Computed values

In5Ga3P4As4 [Cm] (+1.5% biaxial strain in the (010) plane) was studied in SevenNet-0 (machine-learned potential), where its mean atomic volume equals 26 A^3/atom. MgYPd5AsP [P4mm] was studied in DFT (PBEsol), where its mean atomic volume equals 16 A^3/atom.